Calculated properties

Within PBE, the point defect V_F (q = 0) (site 2 of 2) in trirutile Li₂TiF₆ (36-atom cell) is found to have a mean outward NN displacement Δr around the defect of 0.296 angstrom and a displacement d_max of the most displaced host atom of 0.430 angstrom.

The point defect V_Al (q = 0) (site 2 of 4) in triclinic Ti₂NbAl₉ (P1̄) (24-atom cell) was studied in r2SCAN, where its mean outward NN displacement Δr around the defect equals -0.031 angstrom and its displacement d_max of the most displaced host atom equals 0.094 angstrom.

Within PBE, a neutral Ta vacancy in TaW (Cmmm) (32-atom cell) is found to have a mean outward NN displacement Δr around the defect of -0.079 angstrom and a displacement d_max of the most displaced host atom of 0.101 angstrom.

Within PBEsol, the point defect V_Cd (q = 0) in tetragonal Mg₂CdO₃ (I4/mmm) (30-atom cell) is found to have a mean outward NN displacement Δr around the defect of 0.073 angstrom and a displacement d_max of the most displaced host atom of 0.085 angstrom.

The point defect V_N (q = 0) (next to 2 Ge and 1 Sn) in hexagonal Sn₃Ge₃N₈ (P6̄) (28-atom cell) was studied in r2SCAN, where its mean outward NN displacement Δr around the defect equals -0.130 angstrom and its displacement d_max of the most displaced host atom equals 0.422 angstrom.

A neutral Co-on-Ni antisite in CoPtNi (P3m1) (27-atom cell) was studied in PBE, where its mean outward NN displacement Δr around the defect equals -0.011 angstrom and its displacement d_max of the most displaced host atom equals 0.019 angstrom.

Within PBEsol, the point defect Nb_Hf (q = 0) (site 2 of 2) in rhombohedral Hf₃Nb₂CN₄ (R3̄m) (40-atom cell) is found to have a mean outward NN displacement Δr around the defect of 0.030 angstrom and a displacement d_max of the most displaced host atom of 0.065 angstrom.

The point defect V_Ge (q = 0) (site 1 of 2) in trigonal Si₃CGe₂ (P3m1) (24-atom cell) was studied in LDA, where its mean outward NN displacement Δr around the defect equals -0.464 angstrom and its displacement d_max of the most displaced host atom equals 0.489 angstrom.